Simulation summary

With r²SCAN, we obtain for TaPtCuZn in F-43m, no. 216 an electron occupation of the 5d subshell per tantalum atom of 4.3, a Ta 5d-band center vs. E_F (occupied states) of -2.91 eV, an electron occupation of the 5d subshell per platinum atom of 8.9, a Pt 5d-band center vs. E_F (occupied states) of -4.35 eV, an electron occupation of the 3d subshell per copper atom of 9.7 and a Cu 3d-band center vs. E_F (occupied states) of -3.24 eV. Calculations on Ti5VPt2 in P-4m2, no. 115 with r²SCAN yield an electron occupation of the 3d subshell per titanium atom of 3.0, a Ti 3d-band center vs. E_F (occupied states) of -1.46 eV, an electron occupation of the 3d subshell per vanadium atom of 3.9, a V 3d-band center vs. E_F (occupied states) of -1.42 eV, an electron occupation of the 5d subshell per platinum atom of 8.8 and a Pt 5d-band center vs. E_F (occupied states) of -4.23 eV. With r²SCAN, we obtain for Sc2CoCu in Fm-3m, no. 225 an electron occupation of the 3d subshell per scandium atom of 2.0, a Sc 3d-band center vs. E_F (occupied states) of -1.86 eV, an electron occupation of the 3d subshell per cobalt atom of 7.9, a Co 3d-band center vs. E_F (occupied states) of -1.94 eV, an electron occupation of the 3d subshell per copper atom of 9.7 and a Cu 3d-band center vs. E_F (occupied states) of -3.46 eV. With r²SCAN+rVV10, we obtain for CH6BeCl3P in Pc an electron occupation of the 2p subshell per carbon atom of 3.6, a band center ε_2p − E_VBM of occupied C states of -4.00 eV, an electron occupation of the 3p subshell per phosphorus atom of 2.9, an electron occupation of the 1s subshell per hydrogen atom of 0.8, a band center ε_1s − E_VBM of occupied H states of -4.76 eV and an electron occupation of the 3p subshell per chlorine atom of 5.5. Calculations on Ba6IrS2I3 in C2/m, no. 12 with r²SCAN+rVV10 yield an electron occupation of the 5p subshell per barium atom of 6.0, a Ba 5p-band center vs. E_F (occupied states) of -14.68 eV, an electron occupation of the 5d subshell per iridium atom of 8.8, an Ir 5d-band center vs. E_F (occupied states) of -2.32 eV, an electron occupation of the 3p subshell per sulfur atom of 5.4 and a S 3p-band center vs. E_F (occupied states) of -3.99 eV. With r²SCAN+rVV10, we obtain for LaMg2Sb2 in I4/mmm an electron occupation of the 5p subshell per antimony atom of 4.3 and a Sb 5p-band center vs. E_F (occupied states) of -3.19 eV. Calculations on BiPd2Se3 in P-3m1, no. 164 with r²SCAN yield an electron occupation of the 6s subshell per bismuth atom of 1.9, a Bi 6s-band center vs. E_F (occupied states) of -10.87 eV, an electron occupation of the 6p subshell per bismuth atom of 2.6, a Bi 6p-band center vs. E_F (occupied states) of -3.35 eV, an electron occupation of the 4d subshell per palladium atom of 9.0 and a Pd 4d-band center vs. E_F (occupied states) of -3.34 eV. Calculations on Y11Fe4Ga9 in Cmmm with r²SCAN yield an electron occupation of the 4d subshell per yttrium atom of 2.2, an Y 4d-band center vs. E_F (occupied states) of -1.91 eV, an electron occupation of the 3d subshell per iron atom of 6.8, a Fe 3d-band center vs. E_F (occupied states) of -1.87 eV, an electron occupation of the 4s subshell per gallium atom of 1.2 and a Ga 4s-band center vs. E_F (occupied states) of -6.35 eV. Calculations on Sc2AuGa in P4/mmm, no. 123 with r²SCAN yield an electron occupation of the 4p subshell per gallium atom of 2.7 and a Ga 4p-band center vs. E_F (occupied states) of -2.55 eV. Calculations on C6H16Cl4N2Pb in P21/c, no. 14 with r²SCAN+rVV10 yield an electron occupation of the 2p subshell per nitrogen atom of 4.0, a band center ε_2p − E_VBM of occupied N states of -8.39 eV, an electron occupation of the 1s subshell per hydrogen atom of 0.6, a band center ε_1s − E_VBM of occupied H states of -6.94 eV, an electron occupation of the 6s subshell per lead atom of 2.0 and a band center ε_6s − E_VBM of occupied Pb states of -6.20 eV. With r²SCAN+rVV10, we obtain for C5H16CrN2O4 in P-1, no. 2 an electron occupation of the 2p subshell per carbon atom of 3.1, a band center ε_2p − E_VBM of occupied C states of -4.10 eV, an electron occupation of the 2p subshell per oxygen atom of 4.7 and a band center ε_2p − E_VBM of occupied O states of -1.57 eV. Calculations on TiCu2Zn in F-43m with r²SCAN yield an electron occupation of the 3d subshell per titanium atom of 3.3, a Ti 3d-band center vs. E_F (occupied states) of -1.79 eV, an electron occupation of the 3d subshell per copper atom of 9.7, a Cu 3d-band center vs. E_F (occupied states) of -3.24 eV, an electron occupation of the 3d subshell per zinc atom of 9.9 and a Zn 3d-band center vs. E_F (occupied states) of -7.56 eV.